{"compound": "MoSi2", "space_group": "I4/mmm", "system": "O hopping between interstitial positions", "method": "r²SCAN", "remark": "not checked against measurements", "migration barrier for diffusion in three dimensions (without zero-point energy) [eV]": 0.93, "migration barrier for diffusion in three dimensions (with zero-point energy) [eV]": 0.90}
{"compound": "reaction AlI2* + NiCl2* → AlClI2* + NiCl* on the Al-terminated NiAl(100) surface", "method": "r²SCAN+rVV10//rev-vdW-DF2", "remark": "the same calculation in rev-vdW-DF2 missed its lab check; an adsorbate has partly split", "activation barrier from the separately adsorbed reactants [eV]": 0.34}
{"compound": "uncovered (110) face of molybdenum", "system": "band of the rock of CH3 bonded to In and Mo (the higher in wavenumber of 2 such; one mode per cell) at the reacting site after the step InMe3 → InMe2* + Me*, cell covering 1.1 square nanometres", "method": "PBEsol", "remark": "such values missed their lab check in r2SCAN+rVV10; the product may have lower forms", "harmonic wavenumber [cm-1]": 589}
{"compound": "gallium zinc oxide (amorphous, 5 Ga per 1 Zn)", "system": "Ga atom (bonded to 4 O; 2.72 Å from the defect) at interstitial H (charge -1; as a hydroxyl; nearest metals Ga at 2.5 Å, Zn at 2.5 Å, Ga at 2.6 Å, Ga at 2.7 Å and Ga at 2.9 Å)", "method": "r²SCAN", "remark": "not checked against measurements; a learned potential made the glass; metals trap two of the electrons; without the cell's charged background, about 0.2 eV higher per unit of positive charge; with the core hole its sign may differ", "initial-state Ga 1s binding-energy shift (relative to its element's mean in the defect-free film) [eV]": 0.23, "initial-state Ga 1s binding-energy shift (relative to the same atom without the defect) [eV]": 0.18}
{"compound": "clean RuO2(110)", "system": "etch step *OH + *OH → *O + H2O(g) (H2O forming from OH and a neighbouring OH; once the site has reacted with 2 HCl), simulation cell with a 1.18 nm² cross-section parallel to the surface", "method": "rev-vdW-DF2//r²SCAN+rVV10", "remark": "not checked against measurements; its electronic state is in doubt; r2SCAN+rVV10's magnetism here may be an artefact; the initial surface may have a lower form", "activation barrier [eV]": 2.05, "reverse barrier (from the adsorbed products) [eV]": 1.15}
{"compound": "germanium-doped diamond (Fd-3m, 3.12% of C sites substituted, 5.5×10²¹ cm⁻³)", "system": "periodic neutral impurities, r2SCAN lattice of the undoped host, spin-orbit coupling neglected", "method": "LAK on r²SCAN geometries", "remark": "not checked against measurements", "shift of the valence band edge on doping (aligned at the host's cores) [eV]": 0.384, "spectral weight kept by the valence band edge [%]": 84, "share of the valence band edge on Ge [%]": 9.4, "shift of the conduction band edge on doping (aligned at the host's cores) [eV]": 0.004, "spectral weight kept by the conduction band edge [%]": 92, "share of the conduction band edge on Ge [%]": 7.4}
{"compound": "SiH4* → SiH3* + H* on a RuSi(110) slab (CsCl type, Ru/Si-terminated) with a preadsorbed Cl coverage of 8.2 nm⁻²", "system": "0.97 nm² of surface per periodic cell", "method": "rev-vdW-DF2", "remark": "the layer has a lower arrangement that the search missed; the surface itself rearranges; the layer rearranges into a higher form than its reference, and a lower one may exist; the search may have missed a lower arrangement of the layer", "Si-H distance in the transition state (breaking bond) [Å]": 2.61, "magnitude of the transition state's imaginary frequency (rigid slab) [cm-1]": 305, "net Bader charge on the adsorbate in the transition state [e]": -0.06, "zero-point correction to the forward barrier [eV]": -0.05}
{"compound": "PtAl2", "space_group": "Fm-3m", "system": "free-standing 2.29 nm thick (110) film, 11 atomic layers, 300 K, current along [1-10]", "method": "RPBE on rescaled r²SCAN geometries", "remark": "not checked against measurements", "ballistic conductance per width [G₀/nm]": 20.1, "ballistic conductance per cross-sectional area [×10¹⁵ S/m²]": 0.668, "ratio to the bulk's ballistic conductance per area": 0.772, "ratio to the bulk's conductivity (at the same constant relaxation time)": 0.607}
{"compound": "initially bare Al(110), then modified (added Br: 4.4 per nm²)", "system": "recoil ejection of Br from the surface, kick along the outward normal to the Br atom, which has 1 Br-Al bond to the surface and is outermost, 0.90 nm² cell at 0 K, one trajectory after a recoil of 3.873 eV, the departing fragment being the kicked atoms with any ligands that hung on them, less any that have broken away", "method": "r²SCAN molecular dynamics", "rise of the departing fragment (at 17.29 fs) [Å]": 0.51, "rise of the departing fragment (at 38.02 fs) [Å]": 1.04, "rise of the departing fragment (at 61.34 fs) [Å]": 1.53, "rise of the departing fragment (at 95.81 fs) [Å]": 2.04, "rise of the departing fragment (at 149.57 fs) [Å]": 2.52, "rise of the departing fragment (at 180.74 fs) [Å]": 3.02}
{"compound": "MgO", "space_group": "Fm-3m", "system": "Ti on Mg's site next to interstitial H, charge 0, spin 1/2, about Cs symmetry, nucleus: O with 5 Mg at 2.00 to 2.25 Å, 1 H at 2.01 Å and 1 Ti at 2.18 Å, 2.18 Å from the atom with the most spin", "method": "DD-PBE0 on HSE06 geometries", "remark": "the sign means little, as η is near 1", "quadrupole coupling eQVzz/h of ¹⁷O [MHz]": -1.20}
{"compound": "bare (0001)-oriented slab of hexagonal La2O3", "system": "F atom (bonded to Mo, and to La of the surface) of intact adsorbed MoF6, surface coverage 0.83 nm⁻²", "method": "r²SCAN+rVV10", "remark": "partly dissociated, with a bond stretched by over 18%; at best metastable, as a reacted form is lower; a bond of the surface opens", "bond length F-Mo [Å]": 1.91, "bond length F-La (to the surface) [Å]": 2.95, "height above the adsorbate-free surface's top heavy atom [Å]": 2.3}
{"compound": "a-In–Ga–Zn–O with cation ratio In:Ga:Zn = 1:2:1", "system": "Ga atom (bonded to 5 O at 1.86 to 2.03 Å), defect-free quenched configuration #7", "method": "LAK on r²SCAN geometries", "remark": "such values missed their lab check; a learned potential made the glass", "quadrupole coupling C_Q of ⁷¹Ga [MHz]": -15.1}
{"compound": "isolated slab with 3 metal-atom layers built from bulk non-polar Pbcn ZrO2 in the (111) orientation", "system": "orientation given in the axes of a 5.0 × 5.6 × 5.2 Å cell, both faces clean", "method": "r²SCAN on r²SCAN+rVV10 geometries", "remark": "not checked against measurements; the Pbcn crystal isn't quite a minimum; it may have no barrier to the lower form; only metastable", "surface energy (mean of both faces) [J/m²]": 1.45, "energy relative to the bulk monoclinic (P21/c) phase [meV per cation]": 854.8, "magnitude of the difference between its faces' vacuum levels [eV]": 0.46}
{"compound": "rhombohedral LaAlO3", "system": "Mg(Al), net spin moment: 2 μB for charge +1, 1 μB for charge 0", "method": "HSE06", "remark": "such energies were too low in their lab check", "vertical emission energy if radiative (electron capture at charge +1) [eV]": 4.00, "vertical photoionization energy (hole release from charge +1) [eV]": 1.46}
{"compound": "outward F diffusion at NiSi(111) (Ni/Si termination)", "system": "with b < a < c, 5.2 F/nm² adsorbed layer (4 per cell), its most weakly bound atom going from the lowest-energy site at depths up to 2.15 Å to the lowest-energy site on the surface, the rest of the layer staying on the surface", "method": "BEEF-vdW on rescaled rev-vdW-DF2 geometries", "remark": "not checked against measurements; metastable, as a structure with another adatom moved lies lower; a whole plane shifted sideways, so it may depend on the slab's size; the saddle leads to a state with another adatom moved", "overall barrier (without zero-point energy) [eV]": 0.22}
{"compound": "monoclinic Ga2O3", "system": "Re(Ga), charge +1, spin 3/2, on the Ga site with 6 O at a mean 2.00 Å, about Cs symmetry, nucleus: Re with 6 O at 2.00 to 2.06 Å, part of the defect and with the most spin", "method": "PBEsol on HSE06 geometries", "net spin on the atom (in its Voronoi cell) [electrons]": 2.149}
{"compound": "alpha-cristobalite SiO2 (101) surface carrying 4.9 × 10¹⁴ single silanols/cm²", "system": "band of the bend of OH bonded to Si (the highest in wavenumber of 3 such; one mode per cell) at the reacting site before the step Mg-O-H* + HfCl4 → Mg-O-HfCl3* + HCl (earlier: MgCp2 binds at O-H and loses Cp as CpH, then H2O replaces the grafted group's Cp with OH, releasing CpH), cell covering 1.6 square nanometres", "method": "r²SCAN+rVV10", "remark": "other bonds also changed, which the equation doesn't show", "share of the named motion in the band [%]": 70}
{"compound": "the reactant complex of the gas-phase ligand exchange Nb(CH3)2F3 + Al(CH3)3 → Nb(CH3)3F2 + Al(CH3)2F", "system": "singlet", "method": "ωB97M-V//ωB97X-D3(BJ)", "remark": "not checked against measurements", "enthalpy at 298 K relative to the separated reactants [kJ/mol]": -42.0}
{"compound": "a-In–Ga–Zn–O with cation ratio In:Ga:Zn = 5:1:3", "system": "metal atom (of those within 4 Å) whose 1s level changes most at interstitial H (charge +1)", "method": "r²SCAN ΔSCF", "remark": "not checked against measurements; a learned potential made the glass; some sites aren't minima in HSE06; some sites include a lasting rearrangement of the glass", "scatter (1σ) of the core-level In 3d binding-energy shift (over 14 sites where that is In) [eV]": 0.23, "scatter (1σ) of the core-level Zn 2p binding-energy shift (over 8 sites where that is Zn) [eV]": 0.15}
{"compound": "oxygen vacancy near the a-Al2O3/a-SiO2 interface", "system": "5.2 Å deep in a-Al2O3, measured from interface 1", "method": "HISS", "remark": "one site in one model; a metastable level in HSE06; includes a wider rearrangement of the stack; the carrier is trapped on other atoms nearby; the same calculation in HSE06 missed its lab check", "transition level above valence band of amorphous Al2O3 (+1/0) [eV]": 4.86}
{"compound": "S substituting for Ni at the coincidence interface of Si-terminated NiSi2(111) with Si-terminated 3C-SiC(111)", "system": "one solute atom per 1.13 nm², matched at 9:13 surface cells, rotated by 13.9°, SiC strained by 2.9% and 2.9%", "method": "r²SCAN", "remark": "not checked against measurements; an idealized interface, with no sites tried inside the SiC; the solute relaxes over 1 Å off that site", "segregation energy from a substitutional site in bulk NiSi2 (negative if bound) (most stable site) [eV]": -2.07}
{"compound": "zinc-blende GaP", "space_group": "F-43m", "system": "Sb hopping between interstitial positions, path: the lowest for long-range travel, charge +1", "method": "HSE06", "remark": "a rival form or path lies close; not checked against measurements", "lowest principal value of the saddle's elastic dipole less the ground state's orientation average (positive if it expands the crystal) [eV]": -9.6, "middle principal value of the saddle's elastic dipole less the ground state's orientation average (positive if it expands the crystal) [eV]": -2.8, "highest principal value of the saddle's elastic dipole less the ground state's orientation average (positive if it expands the crystal) [eV]": 6.2}
{"compound": "a shorted capacitor of polar (Pca21) HfO2 (001) between VO2-ended SrVO3(001) electrodes", "system": "8 cation planes thick, cubic perovskite SrVO3 strained to fit the film, abrupt single-domain model, polarization counted from cubic fluorite", "method": "PBEsol on r²SCAN+rVV10 geometries", "remark": "not checked against measurements; the electrode is strained by up to 7.2%; an electrode reconstructed; sensitive to spin", "out-of-plane electric field in the film (negative if it opposes the polarization) [MV/cm]": 4.7}
{"compound": "amorphous Ga-Zn oxide (Ga:Zn = 1:1)", "system": "Ga atom (bonded to 4 O; 3.46 Å from the defect) at an O vacancy with one H 2.4 Å away (charge -1; as H on metal; the missing O was bonded to 1 Ga and 2 Zn; the metals nearest to the vacant site are Ga at 1.4 Å, Zn at 1.6 Å, Zn at 1.7 Å, Ga at 3.3 Å and Ga at 3.4 Å)", "method": "LAK on r²SCAN geometries", "remark": "such values missed their lab check; a learned potential made the glass; metals trap two of the electrons", "quadrupole coupling C_Q of ⁷¹Ga [MHz]": 20.7}
{"compound": "shorted metal/ferroelectric/metal capacitor with a tetragonal PbTiO3 (001) film (space group P4mm) between a SrO-ended SrRuO3(001) bottom contact and an Al(001) top contact", "system": "17 cation planes with TiO2 terminal layers, cubic perovskite SrRuO3 plus fcc Al taking the film's in-plane lattice constant, abrupt single-domain, P down, numbering from the interface with negative polarization bound charge", "method": "r²SCAN+rVV10", "remark": "not checked against measurements; an electrode reconstructed", "density of states at the Fermi level in cation plane 13 [per eV per cation]": 0.40, "density of states at the Fermi level in cation plane 14 [per eV per cation]": 0.0054, "density of states at the Fermi level in cation plane 15 [per eV per cation]": 0.56, "density of states at the Fermi level in cation plane 16 [per eV per cation]": 0.0068, "density of states at the Fermi level in cation plane 17 [per eV per cation]": 0.49}
{"compound": "TiSi", "space_group": "Pnma", "system": "bound Br–vacancy pair, with the vacancy on the Ti site,, Br with 4 Si and 4 Ti neighbors, host Si shifted off the regular lattice positions", "method": "r²SCAN", "Bader charge of Br [e]": -0.80, "Bader volume of Br [Å³]": 20.2}
{"compound": "a-In–Ga–Zn–O with cation ratio In:Ga:Zn = 1:1:2", "system": "Zn atom (bonded to 5 O; 3.77 Å from the defect) at interstitial H (charge -1; as H on metal; nearest metals Zn at 1.6 Å, Zn at 1.9 Å, Ga at 2.5 Å, Zn at 2.6 Å and Ga at 3.0 Å)", "method": "LAK on r²SCAN geometries", "remark": "such values missed their lab check; a learned potential made the glass; usually not the lowest form at this charge; the sign means little, as η is near 1", "quadrupole coupling C_Q of ⁶⁷Zn [MHz]": -12.3}
{"compound": "Ni2Si", "space_group": "Pnma", "system": "neutral Ni vacancy", "method": "RPBE on r²SCAN geometries", "remark": "not checked against measurements", "formation energy (against bulk Ni) [eV]": 1.13}
{"compound": "interstitial O near the interface of amorphous HfO2 on amorphous InGa3Zn2O8", "system": "2.5 Å into the amorphous HfO2 from interface 1, bonded to 2 Hf + 1 O at charge +2, bonded to 3 Hf + 1 Zn at charge -2, Fermi level at the VBM of amorphous InGa3Zn2O8, against O2 molecules", "method": "r²SCAN", "remark": "one site in one model; the defect moves or rebonds away from this site; not checked against measurements", "formation energy (charge +1) [eV]": 0.40, "formation energy (charge 0) [eV]": 0.76, "formation energy (charge -1) [eV]": 2.46}
{"compound": "c-In2O3", "system": "Ir(In), charge +3, spin 3/2, on the In site with 6 O at a mean 2.18 Å, about S6 symmetry, nucleus: In with 6 O at 2.16 to 2.24 Å, 5.08 Å from the atom with the most spin, mean of 6 alike", "method": "PBEsol on HSE06 geometries", "remark": "the isotropic part lacks core polarization", "isotropic ¹¹⁵In hyperfine coupling a [MHz]": -4.40, "axial ¹¹⁵In hyperfine coupling b (A∥ = a + 2b) [MHz]": 0.10}
{"compound": "sinoite (Si2N2O)", "system": "Al(Si)-Al(Si) complex, lowest-energy configuration for each charge state", "method": "HSE06", "remark": "not checked against measurements", "relaxation volume (charge -1, Fermi level at the valence band top) [Å³]": 14.7, "relaxation volume (charge -1, Fermi level at the conduction band bottom) [Å³]": 5.4}
{"compound": "Si–O bond cleavage in SiF3-OTi(OH)3 (titanium silicate cluster model) by H3PO4 in aqueous solution", "system": "3 extra explicit H2O, [etchant] = 1 M, associative pathway", "method": "ωB97M-V/SMD//B3LYP-D4", "remark": "this method missed its lab check; the change with temperature is unreliable; the vibrations don't confirm a saddle; the metal has fewer neighbors than in many solids, so may react far more easily than its film; the metal may hold too few waters; forms with a further bridge, which can be much lower, were left out", "Gibbs energy barrier at 80 °C (largest rise from the reactants or any minimum reached first) [kJ/mol]": 47.2, "log10 of the Eyring rate per bond in s⁻¹ (80 °C, 1 mol/L of etchant)": 5.9, "Gibbs energy barrier at 160 °C (largest rise from the reactants or any minimum reached first) [kJ/mol]": 63.8, "log10 of the Eyring rate per bond in s⁻¹ (160 °C, 1 mol/L of etchant)": 5.3}